reaction AlH3* + CuCl* → AlH3Cl* + Cu* on Cu(111) by harmonic transition-state theory on optB88-vdW//rev-vdW-DF2 (remark: the same calculation in rev-vdW-DF2 missed its lab check on barriers; a lower path, on which other bonds change too, may exist; further bonds break past the saddle) => log₁₀(k_1/s⁻¹), forward step, per site with θ = 1 for each adsorbed reactant, T = 200 °C 10.2, log₁₀(k_1/s⁻¹), forward step, per site with θ = 1 for each adsorbed reactant, T = 300 °C 10.6, log₁₀(k_1/s⁻¹), forward step, per site with θ = 1 for each adsorbed reactant, T = 400 °C 10.9, common logarithm of the rate constant of the back reaction in s⁻¹ per site, at 300 °C and unit coverages 7.6
the reaction CH2NH2* → CH2* + NH2* on Al/Ir-terminated IrAl(110) by harmonic transition-state theory on r2SCAN+rVV10//rev-vdW-DF2 (remark: the same calculation in rev-vdW-DF2 missed its lab check on barriers) => log10 k_f(200 °C) in s⁻¹ 2.4, log10 k_f(300 °C) in s⁻¹ 4.3, log10 k_f(400 °C) in s⁻¹ 5.6, common logarithm of the rate constant of the back reaction in s⁻¹ per site, at 300 °C and unit coverages 3.8
O elimination from cyclo[CH(O)CH2CH2CHCHCH]* on Ru(10-15) to give chd* + O*, chd: 1,3-cyclohexadiene by harmonic transition-state theory on r2SCAN+rVV10//rev-vdW-DF2 (remark: the same calculation in rev-vdW-DF2 missed its lab check on barriers) => log10 k_f(200 °C) in s⁻¹ 9.6, log10 k_f(300 °C) in s⁻¹ 10.3, log10 k_f(400 °C) in s⁻¹ 10.8, common logarithm of the rate constant of the back reaction in s⁻¹ per site, at 300 °C and unit coverages -3.2
elementary step *SiClN(C(CH3)(NCH(CH3)2))(CH(CH3)2) → *iPr-amd + *SiCl on CoSi2(110) (Co/Si-terminated), iPr-amd: N,N'-diisopropylacetamidinate by harmonic transition-state theory on r2SCAN+rVV10//rev-vdW-DF2 (remark: the same calculation in rev-vdW-DF2 missed its lab check on barriers; no saddle, as the path falls straight to the products) => log10 k_f(200 °C) in s⁻¹ 8.3, log10 k_f(300 °C) in s⁻¹ 9.1, log10 k_f(400 °C) in s⁻¹ 9.6, common logarithm of the rate constant of the back reaction in s⁻¹ per site, at 300 °C and unit coverages 1.7
Al(CH3)2F* dissociation to Al(CH3)2* + F* on the CoAl(110) surface exposing both Al and Co by harmonic transition-state theory on optB88-vdW//rev-vdW-DF2 (remark: the same calculation in rev-vdW-DF2 missed its lab check on barriers) => log10 k_f(200 °C) in s⁻¹ 7.7, log10 k_f(300 °C) in s⁻¹ 8.7, log10 k_f(400 °C) in s⁻¹ 9.4, common logarithm of the rate constant of the back reaction in s⁻¹ per site, at 300 °C and unit coverages 12.0, log10 of the reaction probability per gas-surface collision at 300 °C 0.0
reaction Ti(N(CH3)2)2Cp(NH)* + H* → Ti(N(CH3)2)Cp(NH)* + HN(CH3)2* on N/Ti-terminated TiN(100) by harmonic transition-state theory on optB88-vdW//rev-vdW-DF2 (remark: the same calculation in rev-vdW-DF2 missed its lab check on barriers) => log₁₀(k_1/s⁻¹), forward step, per site with θ = 1 for each adsorbed reactant, T = 200 °C -0.6, log₁₀(k_1/s⁻¹), forward step, per site with θ = 1 for each adsorbed reactant, T = 300 °C 1.7, log₁₀(k_1/s⁻¹), forward step, per site with θ = 1 for each adsorbed reactant, T = 400 °C 3.3, common logarithm of the rate constant of the back reaction in s⁻¹ per site, at 300 °C and unit coverages -7.5
CH3* → CH2* + H* on CH3-precovered Mo(110) (7.1 CH3/nm²), slab area 1.12 × 10⁻¹⁴ cm² per cell by harmonic transition-state theory on rev-vdW-DF2 (remark: this method missed its lab check on clean surfaces' barriers) => log10 k_f(200 °C) in s⁻¹ 8.1, log10 k_f(300 °C) in s⁻¹ 9.0, log10 k_f(400 °C) in s⁻¹ 9.6
the reaction SiHI2* → SiI2* + H* on Si-terminated tetragonal MoSi2(112) by harmonic transition-state theory on r2SCAN+rVV10//rev-vdW-DF2 (remark: the same calculation in rev-vdW-DF2 missed its lab check on barriers) => log10 k_f(200 °C) in s⁻¹ 6.1, log10 k_f(300 °C) in s⁻¹ 7.2, log10 k_f(400 °C) in s⁻¹ 8.0
the reaction RhCl* → Rh* + Cl* on Si-terminated MnP-type RhSi(011) (axes b < a < c) by harmonic transition-state theory on optB88-vdW//rev-vdW-DF2 (remark: the same calculation in rev-vdW-DF2 missed its lab check on barriers) => log10 k_f(200 °C) in s⁻¹ 9.7, log10 k_f(300 °C) in s⁻¹ 10.2, log10 k_f(400 °C) in s⁻¹ 10.6, common logarithm of the rate constant of the back reaction in s⁻¹ per site, at 300 °C and unit coverages 10.4
reaction Co(iPr-amd)* + H* → Co* + HiPr-amd* on Co/Si-terminated CoSi(100), HiPr-amd: N,N'-diisopropylacetamidine, iPr-amd: N,N'-diisopropylacetamidinate by harmonic transition-state theory on r2SCAN+rVV10//rev-vdW-DF2 (remark: the same calculation in rev-vdW-DF2 missed its lab check on barriers; the energy of spin polarization is rev-vdW-DF2's; may be too high, as its change with spin is borrowed; only an estimate, as no saddle converged; the slab's lower magnetic state isn't used) => log₁₀(k_1/s⁻¹), forward step, per site with θ = 1 for each adsorbed reactant, T = 200 °C -10.3, log₁₀(k_1/s⁻¹), forward step, per site with θ = 1 for each adsorbed reactant, T = 300 °C -6.0, log₁₀(k_1/s⁻¹), forward step, per site with θ = 1 for each adsorbed reactant, T = 400 °C -3.0, common logarithm of the rate constant of the back reaction in s⁻¹ per site, at 300 °C and unit coverages 1.9
Ta(CH3)3Cl2(a) → Ta(CH3)2Cl2(a) + CH3(a) at the Al-terminated Al3Ta(110) surface by harmonic transition-state theory on r2SCAN+rVV10//rev-vdW-DF2 (remark: the same calculation in rev-vdW-DF2 missed its lab check on barriers; an adsorbed state has a lower form, perhaps behind a barrier; DFT didn't follow the whole path) => log10 k_f(200 °C) in s⁻¹ 6.3, log10 k_f(300 °C) in s⁻¹ 7.0, log10 k_f(400 °C) in s⁻¹ 7.5
the reaction SiI2CH3* → CH3* + SiI2* on Si-terminated C49-TiSi2(021) (axes a < c < b) by harmonic transition-state theory on r2SCAN+rVV10//rev-vdW-DF2 (remark: the same calculation in rev-vdW-DF2 missed its lab check on barriers; further bonds break past the saddle) => log10 k_f(200 °C) in s⁻¹ -3.6, log10 k_f(300 °C) in s⁻¹ -0.7, log10 k_f(400 °C) in s⁻¹ 1.3
CH3NH2* → CH2NH2* + H* on the Si-terminated tetragonal WSi2(112) surface by harmonic transition-state theory on optB88-vdW//rev-vdW-DF2 (remark: the same calculation in rev-vdW-DF2 missed its lab check on barriers) => log10 k_f(200 °C) in s⁻¹ -2.4, log10 k_f(300 °C) in s⁻¹ 0.4, log10 k_f(400 °C) in s⁻¹ 2.3, common logarithm of the rate constant of the back reaction in s⁻¹ per site, at 300 °C and unit coverages -0.3, log10 of the reaction probability per gas-surface collision at 300 °C -5.9
CH3CHCH* → CH3CCH* + H* on the Mo/N-terminated β-Mo2N(001) surface by harmonic transition-state theory on optB88-vdW//rev-vdW-DF2 (remark: the same calculation in rev-vdW-DF2 missed its lab check on barriers) => log10 k_f(200 °C) in s⁻¹ 10.6, log10 k_f(300 °C) in s⁻¹ 11.1, log10 k_f(400 °C) in s⁻¹ 11.4, common logarithm of the rate constant of the back reaction in s⁻¹ per site, at 300 °C and unit coverages 8.8
reaction Rh(cod)* → Rh(cyclo[CCH2CH2CHCHCH2CH2CH])* + H* on Rh(211), cod: 1,5-cyclooctadiene by harmonic transition-state theory on optB88-vdW//rev-vdW-DF2 (remark: the same calculation in rev-vdW-DF2 missed its lab check on barriers) => log10 k_f(200 °C) in s⁻¹ 10.5, log10 k_f(300 °C) in s⁻¹ 10.9, log10 k_f(400 °C) in s⁻¹ 11.2, common logarithm of the rate constant of the back reaction in s⁻¹ per site, at 300 °C and unit coverages 8.9
reaction Al(CH3)(Cp)* → Al(CH3)* + (Cp)* on Al/Ni-terminated NiAl(110) by harmonic transition-state theory on r2SCAN+rVV10//rev-vdW-DF2 (remark: the same calculation in rev-vdW-DF2 missed its lab check on barriers; the saddle is mainly another motion than the bond's breaking) => log10 k_f(200 °C) in s⁻¹ 11.5, log10 k_f(300 °C) in s⁻¹ 11.5, log10 k_f(400 °C) in s⁻¹ 11.5, common logarithm of the rate constant of the back reaction in s⁻¹ per site, at 300 °C and unit coverages 8.7
reaction ScCp2Cl* + H* → ScCpCl* + CpH* on Al/Sc-terminated Al3Sc(111) by harmonic transition-state theory on optB88-vdW//rev-vdW-DF2 (remark: the same calculation in rev-vdW-DF2 missed its lab check on barriers; DFT didn't follow the whole path; an earlier saddle may be higher) => log₁₀(k_1/s⁻¹), forward step, per site with θ = 1 for each adsorbed reactant, T = 200 °C 4.7, log₁₀(k_1/s⁻¹), forward step, per site with θ = 1 for each adsorbed reactant, T = 300 °C 6.0, log₁₀(k_1/s⁻¹), forward step, per site with θ = 1 for each adsorbed reactant, T = 400 °C 7.0, common logarithm of the rate constant of the back reaction in s⁻¹ per site, at 300 °C and unit coverages 8.8
reaction Ir(acac)3* → Ir(CH3C(O)CC(CH3)O)(acac)2* + H* on Ir(111) precovered with 3.7 NH per nm², 1.61 nm² cell, acac: acetylacetonate by harmonic transition-state theory on rev-vdW-DF2 (remark: this method missed its lab check on clean surfaces' barriers; the layer rearranges into a higher form than its reference, and a lower one may exist; the search may have missed a lower arrangement of the layer; may be too fast, as any rise to the separated fragments isn't counted) => log10 k_f(200 °C) in s⁻¹ 5.6, log10 k_f(300 °C) in s⁻¹ 6.3, log10 k_f(400 °C) in s⁻¹ 6.8
H-elimination step cyclo[CH(SiH3)CHCHCHCH]* → cyclo[CH(SiH2)CHCHCHCH]* + H* on a NiSi(111) slab with Ni/Si termination by harmonic transition-state theory on r2SCAN+rVV10//rev-vdW-DF2 (remark: the same calculation in rev-vdW-DF2 missed its lab check on barriers; no saddle, as the path falls straight to the products) => log10 k_f(200 °C) in s⁻¹ 9.9, log10 k_f(300 °C) in s⁻¹ 10.4, log10 k_f(400 °C) in s⁻¹ 10.8, common logarithm of the rate constant of the back reaction in s⁻¹ per site, at 300 °C and unit coverages 1.5, log10 of the reaction probability per gas-surface collision at 300 °C 0.0
the reaction Al(Me-amd)Cl* → Al(Me-amd)* + Cl* on Al/Rh-terminated RhAl(110), Me-amd: N,N'-dimethylacetamidinate by harmonic transition-state theory on rev-vdW-DF2 (remark: this method missed its lab check on barriers) => log10 k_f(200 °C) in s⁻¹ 10.5, log10 k_f(300 °C) in s⁻¹ 11.1, log10 k_f(400 °C) in s⁻¹ 11.6, common logarithm of the rate constant of the back reaction in s⁻¹ per site, at 300 °C and unit coverages 10.4
dissociation of adsorbed CH3OH into adsorbed CH3O and an adsorbed H atom on Si-terminated IrSi(011) (axes b < a < c) by harmonic transition-state theory on rev-vdW-DF2 (remark: this method missed its lab check on barriers) => log10 k_f(200 °C) in s⁻¹ 12.0, log10 k_f(300 °C) in s⁻¹ 12.1, log10 k_f(400 °C) in s⁻¹ 12.2, common logarithm of the rate constant of the back reaction in s⁻¹ per site, at 300 °C and unit coverages 4.2, log10 of the reaction probability per gas-surface collision at 300 °C 0.0
TaF5* + SiI3* -> TaF4* + SiFI3* on Si-terminated TaSi2 (10-12) by harmonic transition-state theory on RPBE//rev-vdW-DF2 (remark: further bonds break past the saddle) => log₁₀(k_1/s⁻¹), forward step, per site with θ = 1 for each adsorbed reactant, T = 200 °C 3.0, log₁₀(k_1/s⁻¹), forward step, per site with θ = 1 for each adsorbed reactant, T = 300 °C 4.6, log₁₀(k_1/s⁻¹), forward step, per site with θ = 1 for each adsorbed reactant, T = 400 °C 5.8, common logarithm of the rate constant of the back reaction in s⁻¹ per site, at 300 °C and unit coverages 8.4
reaction Ni(tmeda)Cl* → Ni(tmeda)* + Cl* on Si-terminated NiSi2(111), tmeda: tetramethylethylenediamine by harmonic transition-state theory on r2SCAN+rVV10//rev-vdW-DF2 (remark: the same calculation in rev-vdW-DF2 missed its lab check on barriers; the barrier may be far too high, as the path may not begin at the reactant's lowest pose) => log10 k_f(200 °C) in s⁻¹ 8.2, log10 k_f(300 °C) in s⁻¹ 9.2, log10 k_f(400 °C) in s⁻¹ 9.9, common logarithm of the rate constant of the back reaction in s⁻¹ per site, at 300 °C and unit coverages 4.1
reaction HMe-amd* → Me-amd* + H* on Ni(111), HMe-amd: N,N'-dimethylacetamidine, Me-amd: N,N'-dimethylacetamidinate by harmonic transition-state theory on RPBE//rev-vdW-DF2 (remark: the reactant is unbound in this method, so this means little) => log10 k_f(200 °C) in s⁻¹ 13.0, log10 k_f(300 °C) in s⁻¹ 13.1, log10 k_f(400 °C) in s⁻¹ 13.1